Computed values

C3H9ISn [P21/m] | rVV10 | cell volume per atom: 13.2 Å³/atom
RuCo3NiAg3 [P1], P1 order with 43% unlike pairs | MACE-MPA-0 (machine-learned potential) | cell volume per atom: 14.0 Å³/atom
CuScF₄ [P4̄3m], under an applied pressure of 4 GPa | MS2 | cell volume per atom: 15.1 Å³/atom
Ti₅In₄Si [P4/mmm] | MACE-MPA-0 (machine-learned potential) | formation enthalpy: -0.25 eV per atom
Cs₄MgCdSn₂ [C2/m], ordered C2/m structure with 33% unlike-atom pairs | DFT (r2SCAN) | cell volume per atom: 47.3 Å³/atom
NaAgMnH₆ [F4̄3m] | DFT-PBEsol | formation enthalpy: 0.13 eV per atom
FePtPdNi [Pmm2], under biaxial strain of -2.4% in the (100) plane | MACE-MPA-0 (machine-learned potential) | cell volume per atom: 13.5 Å³/atom
K₅AgO₂Te [P4/mmm] | DFT-PBEsol | cell volume per atom: 29.2 Å³/atom
Ta₃W₄ [I4/mmm] | mBEEF (remark: doubtful: it includes the strain energy of another functional's geometry) | formation enthalpy: -0.10 eV per atom
TiMoNiSi₃ [Amm2] | MACE-MPA-0 (machine-learned potential) | VRH shear modulus G: 42.33 GPa | VRH-averaged elastic modulus E: 112.0 GPa | Poisson's ratio (Hill): 0.323 | polycrystalline longitudinal elastic wave velocity v_l: 5.254 km s⁻¹ | v_t (polycrystal): 2.684 km s⁻¹ | Debye characteristic temperature from elastic data: 375.9 K
HfTeHI [R3m], [11̄00]–[0001] shear strain: +2.25% | rVV10 | harmonic average of the effective mass of holes over crystal directions: 0.621 m₀ | strain energy: 0.386 meV/atom | stress in shear: 0.247 GPa
AgRhGeS₄ [Imma] | SCAN+rVV10 | optical absorption threshold at 10 per micron: 1.746 eV | R(589 nm): 37.90 % | index of refraction n for 589 nm light: 3.955 | k (589 nm): 0.962 | index of refraction n for 193 nm light: 2.068 | k (193 nm): 1.792
rock-salt NbC, [110]–[001] shear strain: +3.38% | DFT-PBEsol | computed E_g: 0.00 eV; vs observed: unstrained NbC (NaCl type, Fm-3m): band gap 0 eV (a metal, no gap)
MgAgScSe₃ [Cm] | DFT (r2SCAN) | cell volume per atom: 27.2 Å³/atom
BaScRhO₆ [P3̄1c], under biaxial strain of -3% in the (0001) plane | PBEsol+DMFT | largest screened d-shell local moment in the paramagnetic phase: 0.537 Bohr magnetons | highest instantaneous on-site magnetic moment of the d electrons: 1.643 Bohr magnetons
Sr₃WS₆ [C2/m] | DFT-PBEsol | formation enthalpy: -1.32 eV per atom